1. TaTiC (space group P3m1): BLYP+SOC density of states within about 0.2 eV of the Fermi level 0.991 states/eV per atom, mean Fermi velocity 2.555 10⁵ m/s
2. β-LiAl, -3% uniaxial strain along [111]: r2SCAN density of states within about 0.2 eV of the Fermi level 0.134 states/eV per atom, Drude plasma energy (mean over directions) 2.760 eV, Drude plasma energy (along c) 2.318 eV, resistivity times mean free path, ρλ (mean over directions) 42.04 10⁻¹⁶ Ω m², resistivity times mean free path, ρλ (in the basal plane) 35.81 10⁻¹⁶ Ω m², resistivity times mean free path, ρλ (along c) 64.44 10⁻¹⁶ Ω m²